DFT results

When AuCu2 (space group P-3m1) is calculated with EAM (force field), the volume is 13.2 Å3/atom. We ran r²SCAN on Si-site Al (Al_{Si}) (site 2 of 3) in trigonal PbSiC2 (space group P3m1) (1 in every 9 substituted) and found that its substitutional energy is -0.07 eV. We ran vdW-DF-C09 on trigonal MgZn5S3Te3 (space group P31m) and found that its volume is 24.1 Å3/atom. We ran PBE0@PBE on a (111) slab of cubic cesium tin(IV) iodide (Cs2SnI6) (space group Fm-3m) (slab thickness = 13.9 Å) and found that its E_vac − E_CBM is 4.87 eV. We ran r²SCAN on MoSi2-type AlAu2(001) surface (slab thickness = 17.5 Å) and found that its vacuum work function is 4.89 eV. When a neutral Si vacancy (V_{Si}) (site 1 of 2) in tetragonal HfZrSi2O8 (space group I-4m2) (36-atom supercell) is calculated with GGA-PBE, the calculated largest spacing between adjacent energy levels near the Fermi level is 3.739 eV and the calculated energy separation between the highest filled and lowest empty states is 0.000 eV. We ran r²SCAN on rhombohedral InB3P2Sb2(11-20) surface (space group R3m) (slab thickness = 3.7 Å) and found that its calculated Eg is 1.19 eV. We ran rev-vdW-DF2 on 3R-indium monoselenide and found that its calculated Eg is 0.17 eV. As measured, InSe (R3m) has a band gap of 1.29 eV (γ). We ran GGA-PBEsol on ilmenite-type magnesium metastannate(0001) surface (slab thickness = 14.1 Å) and found that its calculated Eg^dir is 3.000 eV. We ran GGA-PBEsol on K2Na3Cl5 (space group I4/mmm) and found that its unit cell dimension a is 4.204 Å, its length of lattice vector c is 29.11 Å, its mass density is 2.094 g/cc, its average nearest-neighbor distance is 2.812 Å and its shortest interatomic contact is 2.722 Å. When monoclinic Co2Ir7Ag2Cu (space group Pm) is calculated with r²SCAN, the density of states within about 0.4 eV of the Fermi energy is 0.830 states/eV per atom, the spin polarization around the Fermi energy is -5.76 % and the largest single-site spin moment (m_max) is 2.045 Bohr magnetons. We ran MACE-MPA-0 (machine-learned potential) on a neutral Ge-on-Sn antisite defect (Ge_{Sn}) (site 1 of 2) in monoclinic Sn3GeO8 (space group C2/m) (36-atom supercell, elemental reference states) and found that its formation energy E_f is 0.39 eV. We ran LDA on cubic WSBr(001) surface (space group F-43m) (slab thickness = 15.1 Å) (remark: doubtful: it includes the strain energy of another functional's geometry) and found that its specific surface energy is 0.52 J/m². We ran r²SCAN on a (001) slab of orthorhombic cesium triiodide (CsI3) (space group Pnma) (slab thickness = 5.0 Å) and found that its specific surface energy is 0.09 J/m². When a neutral Sn-on-C antisite (site 1 of 3) in SnC (space group P63mc) (48-atom cell, Sn-rich) is calculated with GGA-PBE (remark: doubtful: it includes the strain energy of another functional's geometry), the formation energy E_f is 5.18 eV. We ran GGA-PBE on palladium (Pd) (remark: doubtful) and found that its density of states within about 0.4 eV of the Fermi energy is 1.686 states/eV per atom.